Calculated properties

r²SCAN+rVV10 gives AgTaO3 (R-3c) a net magnetization of 0.00 Bohr magnetons per atom.

r²SCAN+rVV10 predicts that Cs2HfCl4F2 (C2/m) has a net magnetization of 0.00 Bohr magnetons per atom.

r2SCAN meta-GGA predicts that Li2HfN2 (P-3m1) has a net magnetization of 0.00 Bohr magnetons per atom.

rev-vdW-DF2 gives TaO2(OCN) (P2_1) a net magnetization of 0.00 Bohr magnetons per atom.

r2SCAN meta-GGA gives Mg2Zn (I4/mmm) a net magnetization of 0.00 Bohr magnetons per atom.

r2SCAN meta-GGA predicts that SrAl7P (I4mm) has a net magnetization of 0.00 Bohr magnetons per atom.

r2SCAN meta-GGA gives LiZnI7 (P1) a net magnetization of 0.00 Bohr magnetons per atom.

vdW-DF3-opt2 gives BiCdSe2I (C2/m) a net magnetization of 0.00 Bohr magnetons per atom.

r²SCAN+rVV10 gives Na4InBr5 (I4/mmm) a net magnetization of 0.00 Bohr magnetons per atom.

r²SCAN+rVV10 predicts that Rb2Cu2TiSe4 (P4_2/nnm) has a net magnetization of 0.00 Bohr magnetons per atom.

r2SCAN meta-GGA predicts that Li2PdF4 (C2/m) has a net magnetization of 0.00 Bohr magnetons per atom.

r2SCAN meta-GGA predicts that YbZnH3 (Pm-3m) has a net magnetization of 0.00 Bohr magnetons per atom.

r2SCAN meta-GGA gives CaPtSi3 (Cmmm) a net magnetization of 0.00 Bohr magnetons per atom.

r2SCAN meta-GGA predicts that V2O5 (Imm2) has a net magnetization of 0.00 Bohr magnetons per atom.

r2SCAN meta-GGA gives TlScOF2 (P4/mmm) a net magnetization of 0.00 Bohr magnetons per atom.

r²SCAN+rVV10 gives SrCuScTe3 (Cmcm) a net magnetization of 0.00 Bohr magnetons per atom.

r2SCAN meta-GGA predicts that ThHfSn (P4/nmm) has a net magnetization of 0.00 Bohr magnetons per atom.

r2SCAN meta-GGA gives YCrB4-type TmAlB4 (remark: 4f moments left out) a net magnetization of 0.00 Bohr magnetons per atom.

HSE06 hybrid DFT predicts that RbAlMo2O8 (P-3m1) has a net magnetization of 0.00 Bohr magnetons per atom.

r2SCAN meta-GGA gives IrAlSi (F-43m) a net magnetization of 0.00 Bohr magnetons per atom.

r2SCAN meta-GGA predicts that Sr4In3Ge4 (C2/m) has a net magnetization of 0.00 Bohr magnetons per atom.

r²SCAN+rVV10 predicts that Sc2SiCl2 (P-3m1) has a net magnetization of 0.00 Bohr magnetons per atom.

r²SCAN+rVV10 gives LiCa2BiSe4 (Pm) a net magnetization of 0.00 Bohr magnetons per atom.

r²SCAN+rVV10 predicts that NaBiS2 (Fd-3m) has a net magnetization of 0.00 Bohr magnetons per atom.